DFT results

compound	space group	functional	mean surface energy of the equilibrium shape, from slabs that a learned potential alone relaxed [J/m²]	share of the equilibrium shape on its main form of face, from slabs that a learned potential alone relaxed [%]	flatness of the equilibrium shape, from slabs that a learned potential alone relaxed	elongation of the equilibrium shape, from slabs that a learned potential alone relaxed	sphericity of the equilibrium shape, from slabs that a learned potential alone relaxed
CsRuO3	P-6m2	PET-OMat, on slabs that it relaxed and DFT didn't	0.16	82	1	4.04	0.76
tetragonal LaFeO₄	#141	PET-OMat, on slabs that it relaxed and DFT didn't	0.29	92	1	1.63	0.88
tetragonal strontium metatantalate	#123	PET-OMat, on slabs that it relaxed and DFT didn't	0.82	44	1	1.33	0.87